Relaxed structures from a DFT study of the Ga vacancy at the As core of the Lomer edge dislocation in GaAs (F-43m)

They can include metastable forms and reference structures, such as a clean host or a free molecule. Learned potentials proposed many of the starting structures, and made any amorphous part.

The defect in the dipole's cell (As280Ga279, charge -2, net moment 1 μB), relaxed in r2SCAN:
559
Lattice="19.9079 -20.1493 -2.0116 19.9108 20.1493 1.9971 0 0 16.0337" pbc="T T T"
Ga 19.924 -18.005 -0.008
As 22.025 -16.57 -0.009
As 18.046 -16.518 -0.009
Ga 20.421 -12.257 -0.011
Ga 24.42 -12.29 -0.011
Ga 16.52 -12.155 -0.013
Ga 12.592 -12.018 -0.028
As 26.503 -10.894 -0.012
As 18.511 -10.764 -0.009
As 22.439 -10.821 -0.011
As 10.609 -10.666 0
As 14.604 -10.704 -0.016
Ga 8.629 -6.676 -0.003
Ga 12.596 -6.675 -0.006
Ga 16.495 -6.57 -0.006
Ga 20.373 -6.478 -0.009
Ga 24.387 -6.469 -0.012
Ga 28.471 -6.382 -0.01
Ga 32.568 -6.382 -0.012
As 10.612 -5.361 -0.004
As 6.723 -5.222 -0.003
As 14.503 -5.224 -0.005
As 18.356 -5.044 -0.008
As 22.325 -5.031 -0.01
As 26.364 -4.979 -0.015
As 34.681 -4.98 -0.014
As 30.521 -4.862 -0.015
Ga 9.398 -1.235 -0.005
Ga 11.835 -1.236 -0.005
Ga 5.541 -0.821 -0.003
Ga 15.694 -0.82 -0.008
Ga 1.519 -0.74 -0.003
Ga 19.72 -0.738 -0.012
Ga 23.78 -0.676 -0.021
Ga 37.293 -0.695 -0.018
Ga 27.951 -0.558 0.031
Ga 33.181 -0.604 -0.012
Ga 28.788 2.592 1.916
As 19.536 -19.408 1.997
Ga 18.27 -15.103 1.995
Ga 22.241 -15.146 1.995
As 20.311 -13.679 1.995
As 24.334 -13.744 1.994
As 16.455 -13.527 1.997
Ga 14.609 -9.353 1.99
Ga 18.52 -9.368 1.995
Ga 22.448 -9.373 1.993
Ga 26.496 -9.402 1.993
Ga 10.614 -9.331 2.003
As 8.603 -8.015 2.002
As 12.621 -8.014 2
As 16.563 -7.947 1.994
As 20.463 -7.907 1.995
As 24.46 -7.938 1.992
As 28.508 -7.889 1.992
Ga 10.615 -4.029 2
Ga 6.841 -3.86 2
Ga 14.391 -3.86 1.998
Ga 18.171 -3.627 1.996
Ga 22.153 -3.592 1.992
Ga 26.242 -3.525 1.994
Ga 34.806 -3.522 1.992
Ga 30.513 -3.374 2
As 8.79 -2.51 1.999
As 12.44 -2.512 2
As 5.113 -2.213 2.002
As 16.119 -2.215 1.996
As 20.061 -2.151 1.994
As 24.081 -2.115 1.986
As 36.973 -2.121 1.987
As 28.244 -2.046 1.999
As 32.808 -2.032 1.99
Ga 8.175 1.909 2.001
Ga 13.058 1.908 1.998
Ga 4.037 2.097 2.003
Ga 17.196 2.097 1.996
Ga 21.218 2.145 1.994
Ga 25.169 2.211 1.977
Ga 35.887 2.199 1.985
Ga 32.215 2.676 1.963
As 10.614 3.101 1.999
As 6.229 3.463 2.001
As 15.001 3.463 1.998
As 19.113 3.58 1.995
As 23.09 3.635 1.991
As 26.802 3.937 1.968
As 34.247 3.923 1.986
As 30.476 4.264 1.965
Ga 8.594 7.711 2
Ga 12.633 7.71 1.998
Ga 16.716 7.858 1.996
Ga 20.713 7.892 1.993
Ga 24.608 7.995 1.987
Ga 28.508 8.176 2
As 10.614 9.232 1.999
As 14.631 9.255 1.998
As 18.694 9.329 1.997
As 22.618 9.39 1.994
As 26.5 9.478 2
Ga 24.639 13.587 1.995
Ga 16.751 13.678 1.998
Ga 20.765 13.671 1.997
As 18.813 15.118 1.997
As 22.779 15.112 1.996
Ga 19.929 -18.006 4.001
As 22.028 -16.569 4
As 18.053 -16.517 4.001
Ga 20.426 -12.256 4
Ga 24.422 -12.29 3.999
Ga 16.528 -12.151 4.002
Ga 12.612 -11.998 4.003
As 26.504 -10.895 3.997
As 18.517 -10.761 4.002
As 22.442 -10.82 3.998
As 10.608 -10.675 4.004
As 14.62 -10.69 4.003
Ga 8.63 -6.673 4.005
Ga 12.6 -6.672 4.003
Ga 16.491 -6.576 4.001
Ga 20.37 -6.48 3.999
Ga 24.38 -6.479 3.999
Ga 28.467 -6.392 3.998
Ga 32.574 -6.392 3.998
As 10.614 -5.361 4.004
As 6.723 -5.22 4.005
As 14.505 -5.221 4.003
As 18.352 -5.047 4
As 22.322 -5.032 3.997
As 26.357 -4.991 3.997
As 34.683 -4.984 3.996
As 30.524 -4.877 3.999
Ga 9.398 -1.236 4.004
Ga 11.834 -1.237 4.004
Ga 5.543 -0.822 4.006
Ga 15.689 -0.823 4.001
Ga 1.523 -0.743 4.007
Ga 19.71 -0.745 4
Ga 23.756 -0.7 3.995
Ga 37.299 -0.701 3.993
Ga 27.85 -0.635 3.998
Ga 33.196 -0.622 3.993
As 7.744 0.528 4.006
As 13.486 0.527 4.003
As 3.665 0.693 4.008
As 17.566 0.692 4.001
As 21.602 0.74 3.999
As 25.644 0.815 3.993
As 35.407 0.811 3.994
As 29.27 1.347 3.993
As 31.752 1.348 3.989
Ga 10.614 4.627 4.004
Ga 6.393 4.906 4.005
Ga 14.836 4.905 4.002
Ga 18.895 5.003 4
Ga 22.864 5.045 3.995
Ga 26.686 5.285 3.977
Ga 34.349 5.293 3.989
Ga 30.507 5.545 3.974
As 8.575 6.205 4.004
As 12.652 6.205 4.003
As 16.801 6.405 4.002
As 20.822 6.472 4
As 24.674 6.625 3.997
As 28.512 6.834 3.998
As 32.511 6.822 3.992
Ga 10.613 10.738 4.004
Ga 14.638 10.747 4.002
Ga 18.686 10.776 4.001
Ga 22.612 10.783 3.998
Ga 26.509 10.817 4.002
As 16.674 12.213 4.002
As 20.669 12.245 4.001
As 24.559 12.221 4.001
As 12.627 12.262 4.002
Ga 22.97 16.527 3.999
Ga 18.994 16.553 4.001
As 21.079 18.001 3.999
As 19.536 -19.408 6.006
Ga 18.27 -15.103 6.007
Ga 22.241 -15.146 6.005
As 20.311 -13.679 6.005
As 24.334 -13.744 6.003
As 16.455 -13.527 6.008
Ga 14.609 -9.353 6.014
Ga 18.52 -9.367 6.008
Ga 22.446 -9.376 6.004
Ga 26.495 -9.405 6.003
Ga 10.614 -9.331 6.005
As 8.603 -8.014 6.008
As 12.621 -8.013 6.006
As 16.563 -7.945 6.01
As 20.464 -7.905 6.006
As 24.457 -7.942 6.003
As 28.507 -7.892 6.002
Ga 10.614 -4.029 6.008
Ga 6.841 -3.861 6.009
Ga 14.39 -3.862 6.008
Ga 18.167 -3.631 6.004
Ga 22.144 -3.599 6.004
Ga 26.23 -3.534 6.002
Ga 34.809 -3.525 6
Ga 30.514 -3.378 6.001
As 8.789 -2.51 6.008
As 12.44 -2.513 6.009
As 5.113 -2.214 6.011
As 16.116 -2.216 6.006
As 20.056 -2.155 6.005
As 24.071 -2.123 6.004
As 36.975 -2.123 5.999
As 28.228 -2.043 6.002
As 32.809 -2.031 6
Ga 8.176 1.909 6.01
Ga 13.056 1.907 6.007
Ga 4.039 2.096 6.012
Ga 17.192 2.096 6.005
Ga 21.21 2.141 6.005
Ga 25.151 2.194 6.004
Ga 35.897 2.199 5.999
Ga 28.784 2.664 6.001
Ga 32.238 2.67 6.001
As 10.614 3.101 6.008
As 6.23 3.463 6.01
As 14.999 3.463 6.007
As 19.109 3.58 6.006
As 23.083 3.633 6.005
As 26.773 3.936 6.002
As 34.26 3.928 6
As 30.51 4.273 6.001
Ga 8.595 7.71 6.009
Ga 12.633 7.71 6.008
Ga 16.713 7.859 6.006
Ga 20.708 7.894 6.005
Ga 24.601 7.996 6.003
Ga 28.507 8.158 6.002
As 10.614 9.231 6.008
As 14.631 9.255 6.007
As 18.691 9.331 6.006
As 22.614 9.392 6.004
As 26.502 9.47 6.003
Ga 24.637 13.59 6.003
Ga 16.755 13.675 6.007
Ga 20.766 13.67 6.005
As 18.814 15.118 6.005
As 22.777 15.115 6.004
Ga 19.924 -18.005 8.01
As 22.025 -16.57 8.009
As 18.046 -16.518 8.011
Ga 20.42 -12.258 8.012
Ga 24.419 -12.291 8.009
Ga 16.52 -12.155 8.017
Ga 12.592 -12.018 8.034
As 26.502 -10.896 8.008
As 18.511 -10.764 8.012
As 22.439 -10.822 8.01
As 10.609 -10.666 8.008
As 14.604 -10.704 8.02
Ga 8.629 -6.676 8.013
Ga 12.596 -6.674 8.012
Ga 16.494 -6.569 8.012
Ga 20.371 -6.478 8.01
Ga 24.38 -6.478 8.007
Ga 28.467 -6.391 8.005
Ga 32.574 -6.391 8.004
As 10.612 -5.361 8.012
As 6.723 -5.221 8.013
As 14.503 -5.223 8.012
As 18.355 -5.043 8.011
As 22.323 -5.031 8.011
As 26.357 -4.99 8.008
As 34.683 -4.984 8.005
As 30.524 -4.876 8.004
Ga 9.397 -1.236 8.013
Ga 11.834 -1.237 8.013
Ga 5.543 -0.822 8.015
Ga 15.689 -0.822 8.011
Ga 1.523 -0.743 8.017
Ga 19.709 -0.746 8.011
Ga 23.756 -0.7 8.012
Ga 37.299 -0.701 8.004
Ga 27.85 -0.635 8.007
Ga 33.196 -0.622 8.007
As 7.744 0.527 8.015
As 13.486 0.527 8.011
As 3.665 0.692 8.016
As 17.566 0.692 8.01
As 21.602 0.74 8.01
As 25.644 0.815 8.015
As 35.407 0.811 8.003
As 29.27 1.347 8.009
As 31.752 1.348 8.012
Ga 10.614 4.627 8.013
Ga 6.393 4.906 8.015
Ga 14.836 4.905 8.012
Ga 18.895 5.003 8.012
Ga 22.864 5.045 8.014
Ga 26.686 5.285 8.028
Ga 34.349 5.293 8.011
Ga 30.507 5.545 8.028
As 8.575 6.205 8.014
As 12.652 6.204 8.013
As 16.801 6.405 8.011
As 20.822 6.472 8.01
As 24.674 6.625 8.01
As 28.512 6.834 8.006
As 32.511 6.823 8.009
Ga 10.613 10.735 8.013
Ga 14.64 10.744 8.013
Ga 18.687 10.776 8.012
Ga 22.612 10.784 8.01
Ga 26.509 10.817 8.004
As 16.675 12.212 8.012
As 20.669 12.246 8.01
As 24.559 12.221 8.006
As 12.629 12.257 8.013
Ga 22.971 16.526 8.009
Ga 18.996 16.551 8.01
As 21.08 18 8.009
As 19.53 -19.408 10.013
Ga 18.253 -15.104 10.018
Ga 22.232 -15.147 10.015
As 20.3 -13.682 10.015
As 24.329 -13.746 10.013
As 16.435 -13.534 10.02
Ga 18.52 -9.367 10.015
Ga 22.449 -9.373 10.013
Ga 26.496 -9.402 10.011
Ga 10.61 -9.334 10.019
Ga 14.612 -9.346 10.016
As 8.601 -8.015 10.017
As 12.618 -8.015 10.016
As 16.566 -7.942 10.015
As 20.464 -7.906 10.014
As 24.46 -7.937 10.014
As 28.508 -7.888 10.012
Ga 10.614 -4.029 10.017
Ga 6.841 -3.861 10.018
Ga 14.39 -3.861 10.017
Ga 18.171 -3.626 10.016
Ga 22.153 -3.591 10.016
Ga 26.242 -3.525 10.011
Ga 34.806 -3.522 10.009
Ga 30.513 -3.374 10.003
As 8.79 -2.51 10.017
As 12.44 -2.513 10.018
As 5.113 -2.214 10.02
As 16.118 -2.215 10.016
As 20.062 -2.15 10.017
As 24.082 -2.115 10.022
As 36.973 -2.121 10.01
As 28.244 -2.046 10.006
As 32.808 -2.032 10.01
Ga 8.175 1.909 10.019
Ga 13.058 1.908 10.016
Ga 4.037 2.097 10.021
Ga 17.196 2.097 10.014
Ga 21.218 2.145 10.016
Ga 25.169 2.211 10.031
Ga 35.887 2.199 10.012
Ga 32.215 2.676 10.039
As 10.614 3.101 10.018
As 6.229 3.463 10.019
As 15.001 3.463 10.017
As 19.113 3.58 10.016
As 23.09 3.635 10.019
As 26.802 3.937 10.037
As 34.247 3.923 10.014
As 30.477 4.264 10.037
Ga 8.594 7.71 10.019
Ga 12.634 7.709 10.018
Ga 16.716 7.858 10.017
Ga 20.713 7.892 10.018
Ga 24.608 7.995 10.019
Ga 28.508 8.176 10.004
As 10.614 9.23 10.018
As 14.632 9.254 10.018
As 18.694 9.329 10.016
As 22.618 9.39 10.014
As 26.5 9.478 10.006
Ga 24.639 13.587 10.012
Ga 16.754 13.675 10.015
Ga 20.766 13.671 10.014
As 18.814 15.119 10.015
As 22.779 15.113 10.013
Ga 28.788 2.592 10.086
Ga 19.883 -18 12.018
As 22.001 -16.572 12.017
As 17.988 -16.52 12.017
Ga 20.422 -12.257 12.017
Ga 24.42 -12.29 12.016
Ga 16.523 -12.152 12.019
Ga 12.606 -12.004 12.02
As 26.503 -10.894 12.016
As 18.513 -10.762 12.019
As 22.44 -10.821 12.017
As 10.606 -10.673 12.021
As 14.614 -10.693 12.019
Ga 8.629 -6.676 12.022
Ga 12.596 -6.675 12.02
Ga 16.494 -6.57 12.019
Ga 20.372 -6.478 12.017
Ga 24.387 -6.469 12.017
Ga 28.471 -6.382 12.013
Ga 32.568 -6.382 12.014
As 10.612 -5.362 12.021
As 6.723 -5.222 12.022
As 14.503 -5.223 12.02
As 18.355 -5.044 12.018
As 22.325 -5.031 12.018
As 26.364 -4.978 12.02
As 34.681 -4.98 12.014
As 30.521 -4.861 12.017
Ga 9.398 -1.235 12.022
Ga 11.835 -1.236 12.022
Ga 5.541 -0.821 12.024
Ga 15.694 -0.82 12.02
Ga 1.52 -0.741 12.026
Ga 19.72 -0.737 12.023
Ga 23.78 -0.675 12.028
Ga 37.293 -0.695 12.015
Ga 27.95 -0.557 11.975
Ga 33.181 -0.604 12.012
As 7.742 0.527 12.023
As 13.49 0.526 12.019
As 3.662 0.692 12.024
As 17.573 0.692 12.018
As 21.619 0.742 12.018
As 25.687 0.808 12.014
As 35.395 0.806 12.011
As 31.681 1.31 11.996
Ga 10.615 4.627 12.023
Ga 6.389 4.906 12.024
Ga 14.842 4.905 12.022
Ga 18.907 5.002 12.024
Ga 22.886 5.044 12.033
Ga 34.324 5.286 12.028
As 8.574 6.204 12.023
As 12.654 6.203 12.022
As 16.807 6.403 12.021
As 20.835 6.469 12.021
As 24.692 6.622 12.021
As 32.466 6.787 12.034
As 28.509 6.857 11.997
Ga 10.613 10.738 12.022
Ga 14.638 10.748 12.021
Ga 18.685 10.777 12.02
Ga 22.611 10.786 12.017
Ga 26.51 10.813 12.016
As 16.673 12.214 12.02
As 20.668 12.247 12.017
As 24.56 12.219 12.015
As 12.626 12.263 12.023
Ga 22.97 16.526 12.018
Ga 18.994 16.553 12.02
As 21.08 18.001 12.019
Ga 26.707 5.276 12.09
Ga 30.455 5.491 12.11
As 29.228 1.471 12.193
As 19.53 -19.408 14.022
Ga 18.253 -15.105 14.017
Ga 22.233 -15.147 14.019
As 20.3 -13.682 14.02
As 24.329 -13.746 14.019
As 16.435 -13.534 14.018
Ga 18.521 -9.366 14.022
Ga 22.449 -9.372 14.02
Ga 26.498 -9.4 14.019
Ga 10.61 -9.334 14.023
Ga 14.612 -9.346 14.022
As 8.601 -8.015 14.027
As 12.618 -8.015 14.024
As 16.566 -7.942 14.023
As 20.465 -7.906 14.021
As 24.461 -7.937 14.019
As 28.509 -7.885 14.018
Ga 10.614 -4.029 14.025
Ga 6.841 -3.861 14.026
Ga 14.391 -3.861 14.024
Ga 18.172 -3.627 14.022
Ga 22.157 -3.591 14.021
Ga 26.269 -3.499 14.019
Ga 34.798 -3.515 14.017
Ga 30.482 -3.346 14.018
As 8.79 -2.51 14.025
As 12.44 -2.513 14.026
As 5.113 -2.215 14.028
As 16.119 -2.216 14.023
As 20.064 -2.154 14.022
As 24.086 -2.118 14.021
As 36.972 -2.123 14.016
As 28.245 -1.992 14.019
As 32.802 -2.024 14.017
Ga 8.17 1.91 14.027
Ga 13.071 1.909 14.024
Ga 4.021 2.099 14.029
Ga 17.231 2.101 14.022
Ga 21.313 2.16 14.022
Ga 35.794 2.218 14.016
Ga 25.422 2.251 14.021
Ga 32.024 2.661 14.018
As 10.617 3.1 14.026
As 6.22 3.462 14.027
As 15.02 3.462 14.024
As 19.164 3.577 14.023
As 23.226 3.633 14.022
As 27.201 3.902 14.019
As 34.102 3.913 14.017
As 30.074 4.082 14.017
Ga 8.594 7.711 14.026
Ga 12.633 7.711 14.025
Ga 16.715 7.859 14.024
Ga 20.71 7.894 14.022
Ga 24.6 7.999 14.02
Ga 28.504 8.16 14.019
As 10.613 9.232 14.026
As 14.631 9.256 14.025
As 18.692 9.331 14.023
As 22.613 9.395 14.021
As 26.5 9.474 14.02
Ga 24.639 13.586 14.02
Ga 16.752 13.678 14.024
Ga 20.766 13.671 14.022
As 18.814 15.118 14.023
As 22.779 15.112 14.022
As 29.228 1.47 15.842
Ga 26.707 5.276 15.948
Ga 30.456 5.49 15.925
As 7.742 0.527 16.031
As 13.49 0.526 16.028
As 3.662 0.692 16.033
As 17.574 0.692 16.026
As 21.619 0.742 16.025
As 25.687 0.808 16.028
As 35.395 0.806 16.02
As 31.68 1.31 16.04
Ga 10.615 4.627 16.028
Ga 6.389 4.906 16.03
Ga 14.842 4.905 16.026
Ga 18.907 5.002 16.021
Ga 22.886 5.045 16.01
Ga 34.324 5.286 16.006
As 8.574 6.205 16.03
As 12.654 6.204 16.028
As 16.807 6.404 16.026
As 20.835 6.469 16.023
As 24.692 6.622 16.019
As 32.466 6.787 16
As 28.509 6.857 16.04
Ga 10.612 10.74 16.029
Ga 14.637 10.749 16.028
Ga 18.685 10.778 16.027
Ga 22.611 10.786 16.025
Ga 26.51 10.813 16.024
As 16.673 12.214 16.028
As 20.668 12.247 16.027
As 24.56 12.219 16.025
As 12.626 12.265 16.029
Ga 22.97 16.525 16.026
Ga 18.993 16.552 16.027
As 21.079 17.999 16.026
